First-principles data

NbWC (No. 156); PBEsol; lowest optical phonon at the zone centre (negative if imaginary): 174.3 cm⁻¹; resistivity from phonons at 300 K (in the basal plane): 11.85 μΩ cm; resistivity from phonons at 300 K (along c): 9.257 μΩ cm; electron-phonon coupling constant λ: 0.325; electrons' mean free path at 300 K: 10.31 nm
CsAgF5 (No. 12), at the lattice parameters of FrAgF5; PET-MAD-S 1.6 (machine-learned potential); lowest optical phonon at the zone centre (negative if imaginary): 26.43 cm⁻¹
PdPtSe2 (No. 47); PBEsol; lowest optical phonon at the zone centre (negative if imaginary): 90.10 cm⁻¹
Y2AuCu (No. 38); PBEsol; lowest optical phonon at the zone centre (negative if imaginary): 98.55 cm⁻¹; electron-phonon coupling constant λ: 0.390; electrons' mean free path at 300 K: 5.184 nm